DFT results

According to HISS, a Si dangling bond (backed by three Si, a centre of the Pb family) with added SH near the interface of SiO2 on Si(001) (model 3) (0.9 Å into the Si from interface 1) (remark: one site in one model; shallow levels aren't counted; a lower structure may be missing) has a Fermi-level-independent charge state within the band gap of Si of 0.00 e.